Calculated properties

* orthorhombic BC2N (space group Pmm2), ε_[010] = +1.5%, uniaxial: GW (G0W0 from PBE) calculated band-gap energy 3.04 eV; vs experimental value: unstrained BC2N (phase not stated): band gap = 2.0 eV